PET-MAD-S 1.6 (machine-learned potential) predicts that MgInPt2Zn2 (space group Imm2, No. 44) has an enthalpy of mixing ΔH_mix from the Imma end members MgPtZn and InPtZn of -26.76 meV/atom.